Simulation summary

r²SCAN gives HfMo5 (space group Cmmm) an absorption cross section per particle volume (C_abs/V) for a small sphere immersed in water, 400 to 700 nm of 10 μm²/μm³ and an absorption cross section per particle volume (C_abs/V) for a small sphere immersed in water, 700 to 1350 nm of 3.8 μm²/μm³. r²SCAN predicts that monoclinic GaSc6Se3S2 (space group C2/m) has an absorption cross section per particle volume (C_abs/V) for a small sphere immersed in water, 400 to 700 nm of 28 μm²/μm³ and an absorption cross section per particle volume (C_abs/V) for a small sphere immersed in water, 700 to 1350 nm of 10 μm²/μm³. r²SCAN gives orthorhombic W2NbB4 (space group Immm) an absorption cross section per particle volume (C_abs/V) for a small sphere immersed in water, 400 to 700 nm of 15 μm²/μm³ and an absorption cross section per particle volume (C_abs/V) for a small sphere immersed in water, 700 to 1350 nm of 2.9 μm²/μm³. r²SCAN gives cubic ZnIrRuHf (space group F-43m) an absorption cross section per particle volume (C_abs/V) for a small sphere immersed in water, 400 to 700 nm of 14 μm²/μm³ and an absorption cross section per particle volume (C_abs/V) for a small sphere immersed in water, 700 to 1350 nm of 6.6 μm²/μm³. r²SCAN predicts that orthorhombic Ir3Ru2La2B4 (space group Fmmm) has an absorption cross section per particle volume (C_abs/V) for a small sphere immersed in water, 400 to 700 nm of 12 μm²/μm³ and an absorption cross section per particle volume (C_abs/V) for a small sphere immersed in water, 700 to 1350 nm of 5.4 μm²/μm³. r²SCAN gives Ta3Nb4Ni6 (space group R-3m) an absorption cross section per particle volume (C_abs/V) for a small sphere immersed in water, 400 to 700 nm of 12 μm²/μm³ and an absorption cross section per particle volume (C_abs/V) for a small sphere immersed in water, 700 to 1350 nm of 3.8 μm²/μm³. r²SCAN predicts that tetragonal AlTaHf2 (space group P4/mmm) has an absorption cross section per particle volume (C_abs/V) for a small sphere immersed in water, 400 to 700 nm of 13 μm²/μm³ and an absorption cross section per particle volume (C_abs/V) for a small sphere immersed in water, 700 to 1350 nm of 4.3 μm²/μm³. r²SCAN gives tetragonal Zn4NbSc5 (space group P4/mmm) an absorption cross section per particle volume (C_abs/V) for a small sphere immersed in water, 400 to 700 nm of 17 μm²/μm³ and an absorption cross section per particle volume (C_abs/V) for a small sphere immersed in water, 700 to 1350 nm of 7.7 μm²/μm³. r²SCAN predicts that hexagonal Al3Pt2Ca (space group P6/mmm) has an absorption cross section per particle volume (C_abs/V) for a small sphere immersed in water, 400 to 700 nm of 29 μm²/μm³ and an absorption cross section per particle volume (C_abs/V) for a small sphere immersed in water, 700 to 1350 nm of 3.0 μm²/μm³. r²SCAN predicts that VNi2Pt2 (space group C2/m) has an absorption cross section per particle volume (C_abs/V) for a small sphere immersed in water, 400 to 700 nm of 8.1 μm²/μm³ and an absorption cross section per particle volume (C_abs/V) for a small sphere immersed in water, 700 to 1350 nm of 2.4 μm²/μm³. r²SCAN predicts that tetragonal In4AgNi (space group P4/mmm) has an absorption cross section per particle volume (C_abs/V) for a small sphere immersed in water, 400 to 700 nm of 10 μm²/μm³ and an absorption cross section per particle volume (C_abs/V) for a small sphere immersed in water, 700 to 1350 nm of 4.9 μm²/μm³. r²SCAN gives ScIrGe (space group P4/nmm) an absorption cross section per particle volume (C_abs/V) for a small sphere immersed in water, 400 to 700 nm of 10 μm²/μm³ and an absorption cross section per particle volume (C_abs/V) for a small sphere immersed in water, 700 to 1350 nm of 6.5 μm²/μm³. r²SCAN predicts that trigonal Sc2NH2 (space group P-3m1) has an absorption cross section per particle volume (C_abs/V) for a small sphere immersed in water, 400 to 700 nm of 14 μm²/μm³ and an absorption cross section per particle volume (C_abs/V) for a small sphere immersed in water, 700 to 1350 nm of 13 μm²/μm³. r²SCAN gives CaNi4Ga6 (space group P-6m2) an absorption cross section per particle volume (C_abs/V) for a small sphere immersed in water, 400 to 700 nm of 20 μm²/μm³ and an absorption cross section per particle volume (C_abs/V) for a small sphere immersed in water, 700 to 1350 nm of 3.7 μm²/μm³. r²SCAN predicts that tetragonal SnGa5Zn (space group P4/mmm) has an absorption cross section per particle volume (C_abs/V) for a small sphere immersed in water, 400 to 700 nm of 4.1 μm²/μm³ and an absorption cross section per particle volume (C_abs/V) for a small sphere immersed in water, 700 to 1350 nm of 0.95 μm²/μm³. r²SCAN gives monoclinic Bi2In8Au (space group C2/m) an absorption cross section per particle volume (C_abs/V) for a small sphere immersed in water, 400 to 700 nm of 9.7 μm²/μm³ and an absorption cross section per particle volume (C_abs/V) for a small sphere immersed in water, 700 to 1350 nm of 2.3 μm²/μm³. r²SCAN gives orthorhombic In2Mg (space group Cmcm) an absorption cross section per particle volume (C_abs/V) for a small sphere immersed in water, 400 to 700 nm of 3.5 μm²/μm³ and an absorption cross section per particle volume (C_abs/V) for a small sphere immersed in water, 700 to 1350 nm of 0.86 μm²/μm³. r²SCAN predicts that tetragonal ZnCu2Pt (space group I-4m2) has an absorption cross section per particle volume (C_abs/V) for a small sphere immersed in water, 400 to 700 nm of 20 μm²/μm³ and an absorption cross section per particle volume (C_abs/V) for a small sphere immersed in water, 700 to 1350 nm of 4.2 μm²/μm³. r²SCAN predicts that tetragonal Ga2Ni3Nb (space group P4/mmm) has an absorption cross section per particle volume (C_abs/V) for a small sphere immersed in water, 400 to 700 nm of 17 μm²/μm³ and an absorption cross section per particle volume (C_abs/V) for a small sphere immersed in water, 700 to 1350 nm of 6.9 μm²/μm³. r2SCAN+rVV10 predicts that orthorhombic Bi3Pd2Ca3 (space group Cmcm) has an absorption cross section per particle volume (C_abs/V) for a small sphere immersed in water, 400 to 700 nm of 15 μm²/μm³ and an absorption cross section per particle volume (C_abs/V) for a small sphere immersed in water, 700 to 1350 nm of 6.3 μm²/μm³. r²SCAN gives hexagonal Zn3Pt2Sc (space group P6/mmm) an absorption cross section per particle volume (C_abs/V) for a small sphere immersed in water, 400 to 700 nm of 22 μm²/μm³ and an absorption cross section per particle volume (C_abs/V) for a small sphere immersed in water, 700 to 1350 nm of 5.4 μm²/μm³. r²SCAN predicts that monoclinic In2Mg3La (space group C2/m) has an absorption cross section per particle volume (C_abs/V) for a small sphere immersed in water, 400 to 700 nm of 13 μm²/μm³ and an absorption cross section per particle volume (C_abs/V) for a small sphere immersed in water, 700 to 1350 nm of 3.7 μm²/μm³. r²SCAN gives Y3PtAu2 (space group P4/mmm) an absorption cross section per particle volume (C_abs/V) for a small sphere immersed in water, 400 to 700 nm of 31 μm²/μm³ and an absorption cross section per particle volume (C_abs/V) for a small sphere immersed in water, 700 to 1350 nm of 6.0 μm²/μm³. r²SCAN predicts that cubic AuFe4Nb (space group F-43m) has an absorption cross section per particle volume (C_abs/V) for a small sphere immersed in water, 400 to 700 nm of 13 μm²/μm³ and an absorption cross section per particle volume (C_abs/V) for a small sphere immersed in water, 700 to 1350 nm of 3.8 μm²/μm³. r²SCAN gives monoclinic AgP2 (space group C2/m) an absorption cross section per particle volume (C_abs/V) for a small sphere immersed in water, 400 to 700 nm of 7.1 μm²/μm³ and an absorption cross section per particle volume (C_abs/V) for a small sphere immersed in water, 700 to 1350 nm of 0.98 μm²/μm³. r²SCAN predicts that tetragonal IrRuCaGe2 (space group I-4m2) has an absorption cross section per particle volume (C_abs/V) for a small sphere immersed in water, 400 to 700 nm of 16 μm²/μm³ and an absorption cross section per particle volume (C_abs/V) for a small sphere immersed in water, 700 to 1350 nm of 6.6 μm²/μm³. r²SCAN predicts that orthorhombic In2Au2CuMgY3 (space group Amm2) has an absorption cross section per particle volume (C_abs/V) for a small sphere immersed in water, 400 to 700 nm of 19 μm²/μm³ and an absorption cross section per particle volume (C_abs/V) for a small sphere immersed in water, 700 to 1350 nm of 4.7 μm²/μm³. r²SCAN predicts that trigonal Ti2C (space group R-3m) has an absorption cross section per particle volume (C_abs/V) for a small sphere immersed in water, 400 to 700 nm of 17 μm²/μm³ and an absorption cross section per particle volume (C_abs/V) for a small sphere immersed in water, 700 to 1350 nm of 6.0 μm²/μm³. r²SCAN predicts that rhombohedral Ga2CaBa2 (space group R-3m) has an absorption cross section per particle volume (C_abs/V) for a small sphere immersed in water, 400 to 700 nm of 18 μm²/μm³ and an absorption cross section per particle volume (C_abs/V) for a small sphere immersed in water, 700 to 1350 nm of 5.8 μm²/μm³. r²SCAN gives V2Ir5Pt (space group Amm2) an absorption cross section per particle volume (C_abs/V) for a small sphere immersed in water, 400 to 700 nm of 5.6 μm²/μm³ and an absorption cross section per particle volume (C_abs/V) for a small sphere immersed in water, 700 to 1350 nm of 2.5 μm²/μm³. r²SCAN gives tetragonal PdIrLaP2 (space group P4/nmm) an absorption cross section per particle volume (C_abs/V) for a small sphere immersed in water, 400 to 700 nm of 16 μm²/μm³ and an absorption cross section per particle volume (C_abs/V) for a small sphere immersed in water, 700 to 1350 nm of 9.0 μm²/μm³. r²SCAN gives Ca3Rh2In3 (space group P-62m) an absorption cross section per particle volume (C_abs/V) for a small sphere immersed in water, 400 to 700 nm of 23 μm²/μm³ and an absorption cross section per particle volume (C_abs/V) for a small sphere immersed in water, 700 to 1350 nm of 6.6 μm²/μm³.